formula  space group  method  remark  electron effective mass m* [m0]
CsNaZn2P2  P4mm  DFT-LDA  -  0.25
BaPbNb$_{2}$N$_{2}$O$_{4}$  I4mm  r2SCAN meta-GGA  doubtful  0.62
MgSeO$_{4}$  I-4  r2SCAN meta-GGA  -  0.65
ordered Mg$_{0.4}$Cd$_{0.4}$Zn$_{0.2}$Se  I-4m2  DFT-LDA  -  0.10
K$_{3}$H$_{3}$BrCl$_{2}$I$_{3}$  P1  r2SCAN meta-GGA  -  0.42
AgMgZnGaS$_{4}$  I-4  DFT-LDA  -  0.18
Mg3NBi  Pm-3m  DFT-LDA  -  0.21
LiAgGa$_{2}$Te$_{4}$  I-4  DFT-LDA  -  0.12
Zr2Ti2Pd3PtSi4  Fmm2  r2SCAN meta-GGA  -  0.97
ordered Cd$_{0.25}$Zn$_{0.75}$S$_{0.5}$Se$_{0.5}$  Amm2  HSE06 hybrid DFT  -  0.16
NaKSe  R-3m  DFT (PBEsol)  -  0.25
Sc$_{3}$BrCl$_{2}$I$_{6}$  Cm  r2SCAN+D3(BJ)  -  2.80
GaAlSe3  Cc  DFT (PBEsol)  -  0.17
monoclinic Na$_{2}$Li$_{2}$Cd$_{2}$Se$_{3}$S  C2, #5  DFT (PBEsol)  -  0.14
Cd$_{2}$AlBiO$_{6}$  R3  DFT (PBEsol)  -  0.15
YLuVAsO$_{8}$  I-4m2  r2SCAN+D3(BJ)-ATM  -  2.14